Computed values

amorphous indium gallium zinc oxide with an atomic ratio of In:Ga:Zn = 1:2:1, Ga atom (bonded to 4 O; 3.19 Å from the defect) at an O vacancy holding one H (charge +1; as H on metal; the missing O was bonded to 1 In, 1 Ga and 1 Zn; nearest metals Ga at 1.8 Å, Zn at 2.3 Å, In at 2.6 Å, Ga at 3.2 Å and Zn at 3.3 Å)
functional: HSE06 on r2SCAN geometries
remark: such values missed their lab check; a learned potential made the glass
⁷¹Ga quadrupole coupling constant (C_Q): -9.6 MHz

amorphous In-Ga-Zn oxide (In:Ga:Zn = 1:3:6), Ga atom (bonded to 4 O; 3.13 Å from the defect) at interstitial H (charge +1; as a hydroxyl; nearest metals Zn at 2.5 Å, Zn at 2.5 Å, Zn at 2.6 Å, Ga at 3.1 Å and In at 3.6 Å)
functional: LAK on r2SCAN geometries
remark: such values missed their lab check; a learned potential made the glass; includes a lasting rearrangement of the glass
⁷¹Ga quadrupole coupling constant (C_Q): 21.3 MHz